{"formula": "gas-phase reaction Si(SiH3)(NMe2)3 → Si(SiH3)(NMe2)2 + NMe2", "xc": "ωB97M-V//PBE0-D3(BJ)", "remark": "not checked against measurements", "enthalpy of bond dissociation at 298 K [kJ/mol]": 392.4, "ΔGr at 298 K and 1 bar [kJ/mol]": 332, "ΔGr at 500 K and 1 bar [kJ/mol]": 291, "ΔGr at 700 K and 1 bar [kJ/mol]": 250}
{"formula": "gas-phase reaction BeBr2 → BeBr + Br", "xc": "CCSD(T)//PBE0-D3(BJ)", "remark": "not checked against measurements", "enthalpy of bond dissociation at 298 K [kJ/mol]": 468.2}